DFT results

Crystal; Space group; System; Functional; Remark; Result
α-diarsenic triselenide; -; As-site Ta (Ta_As), on the 4e site with 3 Se neighbours at a mean 2.42 Å; HSE; this charge state isn't settled; "d_min(Ta–Se), q = -1 2.38 Å; Ta off-site displacement, q = -1 1.00 Å; d_min(Ta–Se), q = -2 2.50 Å; Ta off-site displacement, q = -2 0.89 Å"
amorphous ternary oxide containing indium and zinc in a mole ratio of 1 to 1; -; "O atom (neighbours Zn at 1.93 Å (which has 4 O), In at 2.19 Å (4 O), In at 2.31 Å (6 O), In at 2.36 Å (7 O); 3.24 Å from the defect) at interstitial H (charge -1; as H on metal; nearest metals In at 1.8 Å, Zn at 2.3 Å, Zn at 2.7 Å, Zn at 2.9 Å and Zn at 3.0 Å)"; r²SCAN; "not checked against measurements; a learned potential made the glass; usually not the lowest form at this charge; includes a lasting rearrangement of the glass; without the cell's charged background, about 0.2 eV higher per unit of positive charge; with the core hole its sign may differ"; "initial-state contribution to the O 1s binding energy shift from the average over O atoms in the defect-free film -0.43 eV; initial-state ΔBE(O 1s) vs. the same atom without the defect -0.16 eV"
H2(ads) → 2 H(ads) on mixed-terminated (N/Ti) TiN(100); -; -; RPBE//rev-vdW-DF2; -; "activation energy from the adsorbed reactant 0.94 eV; ETS relative to the gas-phase reactant 1.01 eV"
α-AlF3(01-12) with one added AlF3 unit; -; ligand transfer F* + AlCl(CH3)2 → Cl* + AlF(CH3)2, which hands Cl to the added Al atom (originally bonded to 5 F), 1.92 nm² cell; transition-state theory on ωB97M-V//r2SCAN+rVV10; "r2SCAN+rVV10 missed its lab check on barriers; a higher saddle may lie on the way; a more strongly bound state lies off this path; the barrier may be largely the molecule's release from another site; the products lie above the transition state"; "log10 of the unimolecular rate constant in s⁻¹ at 150 °C, adsorbed state to transition state -7.5; log10 of the unimolecular rate constant in s⁻¹ at 250 °C, adsorbed state to transition state -3.4; log10 of the unimolecular rate constant in s⁻¹ at 350 °C, adsorbed state to transition state -0.5"
gaseous Cp⁻; -; singlet, anion of: cyclopentadienyl radical; ωB97X-D3(BJ); -; "C–H bond length 1.086 Å; carbon–carbon bond length 1.411 Å"
(Li, In)-codoped w-ZnO with Li on 25% and In on 25% of cation sites; -; stress-free, one quasi-random Zn24Li12In12O48 cell; r2SCAN+rVV10; the same calculation in HSE06 missed its lab check; computed E_gap (counting any defect levels) 0.9 eV
clean copper (111) surface; -; "reaction [C6H5N]H* + SiH3(NiPr2) → [C6H5N]SiH3* + HNiPr2 (SiH3(NiPr2) = (diisopropylamino)silane) at a full inhibitor layer of aniline (bound by aniline → C6H6N* + ½ H2; 5.4 per nm²), less one molecule per cell,, 1.48 nm² cell"; r2SCAN+rVV10; "an unconfirmed saddle; other bonds change too"; "Bader charge of the reacting H atom at the transition state 0.45 e; Bader charge of the reacting Si atom at the transition state 2.94 e"
CdS; P63mc; Ca on Cd's site at the I2 stacking fault on (0001), charge 0; PBEsol on r2SCAN geometries; not checked against measurements; "ΔE_seg (site adjacent to the fault plane, nearest position, negative = segregation favored) 0.032 eV; ΔE_seg (most favorable site near the fault, negative = segregation favored) 0.014 eV"
reaction HfCl4(AsH3)(g) → HfCl3(AsH3)(g) + Cl(g); -; -; r2SCAN-D4//ωB97X-D3(BJ); not checked against measurements; energy required to break the bond at T = 0 K 5.10 eV
gas-phase dissociative ionization e⁻ + Al(iBu)2 → Al(iBu) + iBu⁺ (rearranged) + 2 e⁻; -; -; CCSD(T)//ωB97X-D3(BJ); not checked against measurements; thermodynamic threshold energy at 0 K 8.35 eV
Si3N4 on Si(111); -; "Si atom (bonded to 4 N at 1.65 to 1.88 Å; 1.6 Å from the defect's centre; 1.5 Å into the amorphous Si3N4 from the interface) at an N dangling bond (backed by two Si) (charge -1; 0.8 Å into the amorphous Si3N4 from the interface) in a stack"; PBEsol ΔSCF on HSE06 geometries; "atoms' shifts narrowly missed their lab check; one small model of the interface; the frozen core made Si's shifts 12% too large in test molecules"; "XPS binding-energy shift of Si 2p from the same atom's defect-free value -1.04 eV; Si 2p core-level shift in the initial-state approximation, with respect to the same atom in the absence of the defect -0.96 eV; final-state relaxation contribution to the Si 2p BE shift vs. the same atom with no defect -0.08 eV"
amorphous InGaZnO_x (In/Ga/Zn molar ratio 1/2/1); -; Ga atom (bonded to 4 O at 1.84 to 1.86 Å), defect-free, quenched sample 3; r²SCAN; "such values missed their lab check; a learned potential made the glass"; "C_Q(⁷¹Ga) 10.6 MHz; EFG asymmetry parameter η 0.47"
hexagonal carborundum (SiC); P63mc; N_C at the (0001) double Shockley stacking fault (2SSF) of type (6,2), 4H polytype, Zhdanov numbers counted towards the Si face, charge +1, relative to its hexagonal site in the bulk on the polar fault's lower-energy side; HSE06 on r2SCAN geometries (VASP); "not checked against measurements; uncertain by about 0.01 eV from the potential step across the fault"; "relative energy of the site with local cubic stacking 0.9 Å from the fault midplane on the cation-face side 0.157 eV; relative energy of the site in a cubic-stacked layer 1.6 Å from the fault centre towards the anion-terminated face 0.092 eV; relative energy of the site in a cubic-stacked layer 4.1 Å from the fault centre towards the anion-terminated face 0.034 eV"
Cl2 on the 2×1 reconstructed Ge(100) surface terminated by one Cl per dimer atom; -; coverage 0.78 per nm², reacted: split into 2 × Cl (on Ge), 1 Cl-Cl bond opened; HSE06-D3//r2SCAN+rVV10; "not checked against measurements; other products may be lower"; energy change on reactive adsorption of the gas-phase molecule (negative if exothermic) -1.60 eV
Rh(211) surface reaction CpH_ads → Cp_ads + H_ads; -; -; optB88-vdW//rev-vdW-DF2; not checked against measurements; reaction energy E_rxn, non-interacting separate adsorbates -0.23 eV
gaseous HfH(vinyl)3⁻; -; doublet, rearranged, anion of: hydridotrivinylhafnium; ωB97X-D3(BJ); -; ZPVE 3.404 eV